r2SCAN+rVV10 run on clean Ir(111) surface, surface Ir atom (bonded to 9 Ir, and to Cl and Hf of the adsorbate; 0.1 Å above the adsorbate-free surface's top heavy atom) beside intact adsorbed HfCl4, surface concentration Γ = 0.98 nm⁻² finished: Ir-Ir bond length (min) = 2.68 Å, maximum bond distance r_max(Ir–Ir) = 2.84 Å, Ir(surface)-Cl(adsorbate) bond distance = 2.47 Å, Ir(surface)-Hf(adsorbate) bond distance = 3.02 Å